DFT results

| compound | symmetry | theory | remark | result |
|---|---|---|---|---|
| orthorhombic Ag₂SO₄ (111)/rock-salt MgO (100) stack | - | r2SCAN+rVV10 with HSE06 band edges | - | valence offset (film less substrate) -0.0835 eV; conduction offset (film less substrate) -3.61 eV |
| NiSi on Ga2AsP(001) | - | DFT (r2SCAN) | - | interface energy 1.43 J/m² |
| MoFeP | Pnma | DFT-PBEsol | - | shear modulus 133 GPa; Young's modulus 347 GPa |
| fcc Ag (110)/cubic CuBr (110) Schottky contact | - | r2SCAN+rVV10 with HSE06 band edges | this method failed a lab check: a barrier's change between two metals on one substrate | electron barrier 1.23 eV; hole barrier 0.958 eV |